Computed values

Crystal & Space group & System & Functional & Remark & Surface energy [J m⁻²] \\
\hline
tetragonal barium vanadium oxide (Ba$_3$VO$_5$) & I4/mcm, no. 140 & (3 0 1)-oriented surface & r²SCAN+U+rVV10 & may be polar & 0.89 \\
orthorhombic Ti$_2$TaPt$_5$ intermetallic & Ibam, no. 72 & (2 1 1)-oriented surface & r²SCAN & - & 2.16 \\
monoclinic Mn$_8$FeNi$_9$Al$_{18}$ intermetallic & C2/m, no. 12 & (1 1 $\bar{1}$)-oriented surface & r²SCAN & - & 1.64 \\
La4Al2O9 & P21/c & (001) surface & r²SCAN & - & 1.10 \\
rhombohedral tantalum vanadium nitride (Ta$_{11}$VN$_{12}$) & R32, no. 155 & (11$\bar{2}$0)-oriented surface & r²SCAN & - & 3.00 \\
trigonal mercury bismuth phosphide (HgBiP) & P3m1, no. 156 & (01$\bar{1}$3)-oriented surface & r²SCAN+rVV10 & - & 0.46 \\
orthorhombic manganese iron germanide (Mn$_3$FeGe$_2$) & Amm2, no. 38 & (0 1 3)-oriented surface & r²SCAN & - & 1.16 \\
orthorhombic barium scandium sulfide (BaSc$_2$S$_4$) & Pnma, no. 62 & (1 1 1)-oriented surface & r²SCAN & - & 0.74 \\
orthorhombic zinc titanium nitride(0 1 0) surface & Pna2$_1$, no. 33 & - & r²SCAN & - & 1.79 \\
hexagonal barium lead tin oxide (Ba$_3$PbSn$_{12}$O$_{16}$) & P$\bar{6}$, no. 174 & (10$\bar{1}$0)-oriented surface & r²SCAN & - & 0.36 \\
hexagonal Nb$_5$Si$_3$N(10$\bar{1}$1) surface & P6$_3$/mcm, no. 193 & - & r²SCAN & - & 2.32 \\
In5Bi3 & I4/mcm & (211) surface & r²SCAN+rVV10 & - & 0.51 \\
orthorhombic yttrium gallium oxide (Y$_3$GaO) & Pnma, no. 62 & (1 0 1)-oriented surface & r²SCAN+rVV10 & - & 1.26 \\
ZrTi2O6 & C2/m & (11-2) surface & r²SCAN & perhaps lowered by a distortion & 0.99 \\
trigonal lithium gadolinium antimonide (Li$_3$GdSb$_2$) & P$\bar{3}$m1, no. 164 & (01$\bar{1}$2)-oriented surface & r²SCAN & - & 0.62 \\
In₆Cu₆Sm(013) slab & Immm & - & r²SCAN & - & 1.08 \\
tetragonal Hf$_3$OsCu$_2$ intermetallic & P4/mmm, no. 123 & (1 1 0)-oriented surface & r²SCAN & - & 1.91 \\
monoclinic cesium tin selenide (Cs$_2$SnSe$_3$) & C2/m, no. 12 & (0 0 1)-oriented surface & r²SCAN+rVV10 & - & 0.24 \\
monoclinic copper gallium telluride (Cu$_2$GaTe$_3$) & Cc, no. 9 & (1 0 0)-oriented surface & r²SCAN+rVV10 & - & 0.61 \\
rhombohedral magnesium metastannate(11$\bar{2}$0) surface & R3c, no. 161 & - & r²SCAN & - & 1.78 \\
TiCo4Be3 & P4/mmm & (210) surface, no spin & r²SCAN & - & 3.07 \\
hexagonal yttrium platinum boride (YPt$_2$B) & P6$_2$22, no. 180 & (20$\bar{2}$1)-oriented surface & r²SCAN & - & 1.83 \\
Mg16HfSn7Ge8P32 & I-4 & (110) surface & r²SCAN & - & 0.81 \\
monoclinic C$_2$HN$_7$O$_6$(0 2 1) surface & P2$_1$/c, no. 14 & - & r²SCAN+rVV10 & - & 0.19 \\
rhombohedral digallium trisulfide(01$\bar{1}$8) surface & R$\bar{3}$m, no. 166 & - & r²SCAN+rVV10 & perhaps lowered by a distortion & 0.32 \\
tetragonal manganese cobalt germanide (MnCoGe$_4$) & I4/m, no. 87 & (1 1 0)-oriented surface & r²SCAN & - & 0.76 \\
monoclinic molybdenum carbide (Mo$_5$C$_2$) & C2/c, no. 15 & (0 0 1)-oriented surface & r²SCAN & - & 2.65 \\
monoclinic scandium zirconium oxide (Sc$_3$ZrO) & Cm, no. 8 & (0 0 1)-oriented surface & r²SCAN+rVV10 & - & 1.67 \\
NaCl-type thulium mononitride(1 0 0) surface & - & - & r²SCAN & - & 1.27 \\
tetragonal hafnium titanium silicide (Hf$_2$TiSi$_2$) & P4/mbm, no. 127 & (2 0 1)-oriented surface & GGA-PBEsol & - & 2.22 \\
trigonal Na$_2$GeTeO$_6$(0001) surface & P$\bar{3}$1c, no. 163 & - & r²SCAN & - & 0.37 \\
Ti2P & P-62m & (11-21) surface & r²SCAN & - & 1.87 \\